Simulation summary

HSE06 with spin–orbit coupling gives conduction electrons in rhombohedral ScSb3Te6 in R-3m a Seebeck coefficient at 600 K (doping 1e+18 per cm³) of -598 μV/K, a Seebeck coefficient at 600 K (doping 1e+19 per cm³) of -402 μV/K, a Seebeck coefficient at 600 K (doping 1e+20 per cm³) of -214 μV/K and a Seebeck coefficient at 600 K (doping 1e+21 per cm³) of -78 μV/K.
r2SCAN with spin–orbit coupling gives conduction electrons in tetragonal CuIn2AsTe2 in I-4m2 (remark: The undoped crystal's own electrons and holes change the coefficient by 10 μV/K or more up to 10¹⁸ per cm³ at 600 K and up to 10¹⁹ at 900 K, and the second set's often at heavier doping and lower temperature too. Those values hang on the gap, and on giving electrons and holes the same relaxation time. r2SCAN usually makes a gap too narrow. HSE06 gives these bands a gap of 0.44 eV) a Seebeck coefficient at 600 K (doping 1e+18 per cm³) of -91 μV/K and a Seebeck coefficient at 600 K (doping 1e+19 per cm³) of -95 μV/K.
r2SCAN with spin–orbit coupling gives holes in Mg3AsN in P4/mbm a Seebeck coefficient at 600 K (doping 1e+18 per cm³) of 566 μV/K, a Seebeck coefficient at 600 K (doping 1e+19 per cm³) of 370 μV/K, a Seebeck coefficient at 600 K (doping 1e+20 per cm³) of 192 μV/K and a Seebeck coefficient at 600 K (doping 1e+21 per cm³) of 85 μV/K.
HSE06 with spin–orbit coupling gives hole transport in orthorhombic Li2CdSiO4 in Pmn2_1 a Seebeck coefficient at 600 K (doping 1e+18 per cm³) of 809 μV/K, a Seebeck coefficient at 600 K (doping 1e+19 per cm³) of 610 μV/K, a Seebeck coefficient at 600 K (doping 1e+20 per cm³) of 412 μV/K and a Seebeck coefficient at 600 K (doping 1e+21 per cm³) of 218 μV/K.